Task: estimate the r2SCAN + transition-state theory with a kT/h prefactor result for a regular interfacial Si-N bond at polar 4H-SiC faces covered by nitrided SiO2 (1.6 Å into the amorphous SiO2 from interface 1, the Si face, (0001), of 4H-SiC against nitrided SiO2, total charge 0, reaction: Si-N + H2 → Si-H + H-N) (remark: one path at one site in one model; may include a change elsewhere in the stack; not checked against measurements).
Answer: decadic logarithm of the forward rate constant in 1/s, corrected for zero-point energy, at 125 °C -16.2, decadic logarithm of the forward rate constant in 1/s, corrected for zero-point energy, at 400 °C -4.1, zero-point-corrected log10 of the reverse reaction rate in s⁻¹ at 125 °C -1.9 and zero-point-corrected log10 of the reverse reaction rate in s⁻¹ at 400 °C 4.4